Calculated properties

CoRu<sub>3</sub>GeSi<sub>3</sub> [Pm, no. 6] by DFT-LDA → electronic density of states near the Fermi level (within about 0.2 eV) 0.605 states/eV per atom, spin polarisation near the Fermi level 1.45 %, highest spin magnetic moment among all atomic sites 0.171 μ_B